First-principles data

Compound  Symmetry  System  Method  Remark  Result
diamond (C)  -  substitutional W atom (W$_{C}$), μ$_{tot}$(q = 0) = 2 μB, μ$_{tot}$(q = -1) = 1 μB  HISS  this method missed its lab check  (0/-1) acceptor level above the valence band 4.81 eV; (0/-1) acceptor level below the conduction band 1.20 eV
a Si vacancy near the interface of HfO2 on Si(001)  -  0.3 Å into the Si from interface 2, the lower (001) face of Si against HfO2, at a site bonded to 2 O + 2 Si, Fermi level at the VBM of Si, against Si  HSE06  one site in one model; the defect moves or rebonds away from this site; includes a wider rearrangement of the stack; not checked against measurements  defect formation energy in charge state +1 2.17 eV
amorphous indium-gallium oxide (1:5 In:Ga)  -  O atom (neighbours Ga at 1.86 Å (which has 5 O), Ga at 1.89 Å (3 O), In at 2.11 Å (5 O); 2.44 Å from the defect) at an O vacancy (charge 0; the missing O was bonded to 3 Ga; nearest metals Ga at 1.4 Å, Ga at 1.6 Å, Ga at 2.8 Å, Ga at 3.2 Å and Ga at 3.4 Å), spectral broadening 1 eV, measured ZnO peak used as the energy calibration standard  r2SCAN with half a core hole  such values missed their lab check; a learned potential made the glass  oxygen K-edge XAS onset (0.25 Mb cross-section threshold) 532.36 eV; centroid energy of the O K-edge absorption spectrum between 528 and 548 eV 539.21 eV; 1st peak energy in O K-XANES (of 4 peaks) 534.7 eV; position of the 2nd of 4 oxygen K-edge absorption peaks 536.5 eV; O K-edge XANES peak position (peak 3 of 4) 540.6 eV; O K-edge XAS peak position (4th of 4 peaks) 545.4 eV
ceria (CeO$_2$)  -  Cd replacing Ce (Cd$_{Ce}$)  HSE06  this charge state isn't settled  closest cadmium–oxygen distance, charge state 0 2.16 Å; distance of the Cd atom from the lattice site, charge 0 0.38 Å; closest cadmium–oxygen distance, charge state -2 2.46 Å; distance of the Cd atom from the lattice site, charge -2 0.00 Å
Si(111):H (one H per top Si atom) after exchange of 5.2 H per nm² for Cl  -  one impact of a neutral 25 eV Ar atom, normal incidence, aim point 0.1 Å from the highest-lying Si, line–atom distances 0.10 Å (H, 1.5 Å above top) and 0.10 Å (Si, at top), 0 K slab, depth = distance below the highest host atom, negative when above  r2SCAN molecular dynamics  one trajectory, not a mean  projectile KE after 35.1 fs 8.64 eV; projectile KE after 46.5 fs 3.78 eV; projectile KE after 110 fs 0.01 eV; projectile KE after 193.6 fs 0.34 eV; projectile KE after 268.4 fs 2.20 eV; projectile KE after 308 fs 2.23 eV
the reaction Ni(CO)4(g) + 4 H2O2(g) → Ni(s) + 4 CO2(g) + 4 H2O(g)  -  -  rev-vdW-DF2  this method missed its lab check, putting depositions too far uphill  ΔE$_{elec}$ of reaction -13.99 eV; reaction free energy at 200 °C with each gas at 1 bar -15.53 eV; reaction free energy at 300 °C with each gas at 1 bar -15.85 eV; reaction free energy at 400 °C with each gas at 1 bar -16.16 eV
bare Mo(110)  -  reaction CoCp2 → Co(C5H5)* + C5H5* (dissociative adsorption), 1.12 nm² cell  r2SCAN+rVV10  crowded by its periodic images; the saddle covers only a later part of the step; the saddle covers only part of the step  zero-point vibrational energy correction to E$_a$, relative to an intermediate -0.05 eV; ZPE(TS) − ZPE(separated reactants) -0.12 eV
CH$_3$CH(CH$_3$)OH* → CH$_3$CH(CH$_2$)OH* + H* on Rh(111) with 2.5 Me-amd per nm²  -  1.57 nm² cell, Me-amd: N,N'-dimethylacetamidinate  RPBE//rev-vdW-DF2  it binds differently on the clean surface; the clean surface's cell may differ in width  change in apparent activation energy relative to the clean surface, both measured from the gas phase 0.67 eV
the reaction Ru(acac)2(CO)2* → Ru(acac)2(CO)* + CO* on Ru(10-15) precovered with 5.9 CO per nm²  -  1.69 nm² cell, acac: acetylacetonate  harmonic transition-state theory on rev-vdW-DF2  this method missed its lab check on clean surfaces' barriers; any barrier to entering the layer is left out; may be too fast, as any rise to the separated fragments isn't counted  log10 of the reactive sticking probability at 300 °C, assuming no blocking by the layer 0.0
TiSi  Pnma  Pt replacing Si (Pt$_{Si}$), chemical-potential range limited by precipitation of the pure elements or by vacancies forming spontaneously, without other compounds as competing phases  r2SCAN  not checked against measurements  dissolution energy of Pt from bulk Pt (Ti-rich) -1.23 eV; dissolution energy of Pt from bulk Pt (Si-rich) 0.38 eV
zinc-blende GaAs  F-43m  interstitial C, neutral, 2 unpaired electrons, 1e20 defects/cm³  HSE06 (partly with r2SCAN force constants) + T-matrix and Boltzmann transport  the same calculation in r2SCAN missed its lab check; leaves out scattering by the defect's spin or reorientation; from a small supercell, whose images affect the defect strongly; rough, as an atom is too loosely held to be harmonic  average defect scattering rate of 0.5 THz phonons from the force-constant difference alone 0.19 ns⁻¹; average defect scattering rate of 1 THz phonons from the force-constant difference alone 0.66 ns⁻¹; average defect scattering rate of 1.5 THz phonons from the force-constant difference alone 10 ns⁻¹; average defect scattering rate of 2 THz phonons from the force-constant difference alone 49 ns⁻¹; average defect scattering rate of 3 THz phonons from the force-constant difference alone 50 ns⁻¹; average defect scattering rate of 4 THz phonons from the force-constant difference alone 7.9 ns⁻¹
cleavage of the Si–C bond in Si(OH)$_3$-CH$_3$, a molecular model of low-k organosilicate glass, by the OH⁻ ion in water  -  no explicit water beyond the model, etchant concentration 1 mol·L⁻¹, associative mechanism  ωB97M-V/SMD//B3LYP-D4  this method missed its lab check; B3LYP-D4 and ωB97M-V disagree, so the saddle may be misplaced; with so few waters the barrier may be far off  gas-phase electronic component of the free-energy barrier at 25 °C 62.8 kJ mol⁻¹; continuum solvation contribution to the Gibbs energy of activation at 25 °C 49.6 kJ mol⁻¹; ΔZPE‡ at 25 °C -5.8 kJ mol⁻¹; thermal enthalpy term in the activation free energy at 25 °C -3.0 kJ mol⁻¹; entropic contribution (−TΔS‡) to the Gibbs free energy of activation at 25 °C 7.7 kJ mol⁻¹
HfS$_2$ (P-3m1) with 1.04% of the S sites occupied by Br (3.1×10²⁰ cm⁻³)  -  bulk layered material, ordered neutral dopants, lattice constants fixed at pristine r2SCAN+rVV10 values, SOC neglected  TASK on r2SCAN+rVV10 geometries  not checked against measurements  ratio of free-electron concentration to dopant concentration 1
TiCl$_4$* on Cl-precovered Al-terminated γ-TiAl(110) (8.8 Cl per nm²)  -  lateral cell area: 1.37 nm²  rev-vdW-DF2  the surface itself rearranges; the layer has a lower arrangement that the search missed; the search may have missed a lower arrangement of the layer; may include a further rebuilding of the surface; the layer is metastable  net Bader charge of the adsorbate -0.57 e; ΔΦ$_{ads}$ -0.39 eV; highest harmonic vibrational frequency of the adsorbate 487 cm⁻¹
a shorted capacitor of wurtzite Zn0.67Mg0.33O (0001) between Mo(110) electrodes  -  8 cation planes thick, ordered alloy with zigzag chains of the rarer cation, bcc Mo strained to fit the film, single domain, at the interface that the polarization points toward  r2SCAN+rVV10  not checked against measurements; the electrode is strained by up to 5.3%; an interface reacted; the film reconstructed here  out-of-plane separation Δz between the film's outermost cations and the electrode's terminating plane 2.56 Å; buckling of the first electrode layer 0.28 Å; Bader charge per unit area of the electrode half nearer the interface 0.21 e/nm²; Bader atomic charge averaged over the film's outermost O atoms -1.39 e; maximum protrusion of film oxygen beyond the film's outermost cations 1.33 Å
PtAl$_2$  Fm$\bar{3}$m  fluorite structure, uniaxial tension along [110], all other stress components relaxed  PBEsol  past the first instability in r2SCAN  true tensile stress σ at ε = 17.5% 22.8 GPa